First-principles data

RbN₃ (P4/mmm) by PBEsol → heat of formation -0.20 eV/atom; vs experimental value: RbN3 (I4/mcm): formation enthalpy -0.42 kJ/mol, or -0.0011 eV/atom (298 K)
Hf₃Cu (P4/mmm) by PBEsol → heat of formation -0.09 eV/atom